{"formula": "amorphous InGaZnO4 (cooled at 3 K/ps)", "case": "In atom (bonded to 6 O; 3.32 Å from the defect) at an O vacancy holding one H (charge +1; as H on metal; the missing O was bonded to 3 In and 1 Zn; nearest metals Zn at 2.0 Å, In at 2.0 Å, In at 2.7 Å, In at 3.1 Å and Ga at 3.3 Å)", "xc": "r2SCAN", "remark": "such values missed their lab check, which had only other elements; a learned potential made the glass", "¹¹⁵In quadrupolar coupling constant C_Q [MHz]": -199, "quadrupolar asymmetry parameter ηQ": 0.34}